Formula, Space group, Case, Theory, Remark, Result
the reaction TiHNF* → TiHN* + F* on N/Ti-terminated TiN(100), -, -, rev-vdW-DF2, this method missed its lab check, barrier height from the adsorbed reactant to the transition state 1.91 eV
"Br2 adsorbed on Ru(0001), with a full layer of H in fcc hollows", -, "coverage 0.99 per nm², intact", r2SCAN+rVV10, "at best metastable, as a reacted form is lower in r2SCAN+rVV10", "surface preparation energy (distortion to the adsorption geometry) 0.01 eV; adsorbate distortion energy 0.05 eV; interaction energy (E_int) of the distorted fragments, adsorbate and surface -0.50 eV; nonlocal dispersion component of E_ads -0.21 eV; change in zero-point energy upon adsorption 0.00 eV; highest adsorbate harmonic frequency 235 1/cm"
gas-phase dissociation SnCl3(OPh)⁻ → SnCl2(OPh) + Cl⁻, -, -, ωB97M-V//ωB97X-D3(BJ), not checked against measurements, 0 K dissociation energy 2.17 eV
"InGaZnO₄ (amorphous, quench rate = 3 K/ps)", -, "O atom (neighbours Ga at 1.90 Å (which has 4 O), In at 2.20 Å (7 O), In at 2.21 Å (6 O), In at 2.57 Å (6 O); 3.27 Å from the defect) at an O vacancy (charge 0; the missing O was bonded to 2 Ga and 1 Zn; nearest metals Ga at 1.4 Å, Zn at 1.4 Å, Ga at 2.1 Å, Zn at 3.5 Å and Zn at 3.6 Å)", LAK on r2SCAN geometries, such values missed their lab check; a learned potential made the glass, oxygen-17 quadrupolar coupling C_Q 1.38 MHz; asymmetry parameter η of the electric field gradient tensor 0.61
SiC, P6₃mc, "1/3[1̄100](0001) slip, polytype 4H, slip plane belonging to the glide set, 3% out-of-plane compressive strain, constant-stress enthalpy rather than bare energy", r²SCAN, not checked against measurements, "γus (normal relaxation only) 3340 mJ/m²; fraction of the full slip at which the generalized stacking fault energy peaks, relaxed only along the normal 0.5; τ_max (relaxed only along the normal) 59.75 GPa; GSFE at full slip (normal relaxation only) 21.1 mJ/m²"
2×1 reconstruction of the clean Si(001) surface, -, "reaction P (adatom) + Si (top layer) → P (top layer) + Si (adatom) (an adatom's exchange into the top layer), periodic surface cell, 2.36 nm²", r2SCAN+rVV10, not checked against measurements; a bare dimer is flat rather than buckled in some state; the path was followed in a higher electronic state, energy of the products relative to the reactants 0.44 eV
PhEt adsorbed on α-cristobalite SiO2(101) with 4.9 single silanols per nm², -, "adsorbed as the whole molecule, 0.61 per square nanometre", r2SCAN+rVV10, -, "Q_Bader(adsorbate), net 0.05 e; adsorption-induced vacuum level shift -0.26 eV"
hydrogenated amorphous silicon carbonitride (SiCN:H) with 39% H (modelled as Si36N22C28H54), -, "reaction Si-H + HCl → Si-Cl + H2 of one molecule with one Si-H bond, at the bond with the lowest transition state found", PBE0-D3(BJ) on r2SCAN+rVV10 geometries, "barely checked against measurements; the glass is a bond-switching model; probably about 0.2 eV too low, to judge by coupled cluster on molecules", barrier to reaction from the molecule's energetically most favourable state beside the bond 0.31 eV
amorphous indium gallium zinc oxide (In:Ga:Zn = 5:1:3 in atomic ratio) with interstitial fluorine, -, "site occupied as fluoride at defect charge -1, F bound 1.99 Å from Ga and 2.21 Å from In, electron chemical potential at the CBM, ½F₂ reference state", HSE, a learned potential made the glass; not checked against measurements; one site in one model, E_f (q = -1) -2.80 eV
the reaction NiCl* → Ni* + Cl* on Al/Ni-terminated NiAl(110) precovered with 6.4 CH per nm², -, 0.94 nm² cell, RPBE//rev-vdW-DF2, this method puts whole depositions too far uphill; the surface itself rearranges; the layer rearranges into a lower form than its reference; the layer has a lower arrangement that the search missed, "reaction energy E_rxn, non-interacting separate adsorbates -0.32 eV"
the reaction Sc(C2H4)Cp2* → ScCp2* + C2H4* on Al/Sc-terminated Al3Sc(111), -, -, RPBE//rev-vdW-DF2, an earlier saddle may be higher; no saddle was found on the path, "top of the proposed energy profile, referenced to the adsorbed reactant 0.73 eV"
Al₂O₃ glass, -, "reaction Al-O + H2S → Al-SH + H-O of one molecule with one Al-O bond, one bond selected for low ETS, r = 1.77 Å, CN(attacked Al) = 4 O, CN(leaving O) = 3 Al, θ(Al–O–Al) = 91° and 138° relative to the bond", PBE0-D3(BJ) on r2SCAN+rVV10 geometries, not checked against measurements; a learned potential made the glass; the search is unsure in glasses with a metal, energy of the pre-reaction complex relative to the gas-phase molecule and the bare glass 0.25 eV